Simulation summary

- O-modified TiN(100) (N → 2 O, 5.6 per nm²), initially bare, recoil ejection of O from the surface, momentum imparted along the outward normal to O lying 2.09 Å below the uppermost atom and held to the surface by 4 O-Ti bonds, 0.71 nm² surface cell at 0 K: r2SCAN mean length of its O-Ti bonds to the surface (before the kick) 2.09 Å, Bader charge of the kicked O (before the kick) -1.31 e, mean Bader charge of the Ti bonded to it (before the kick) 1.81 e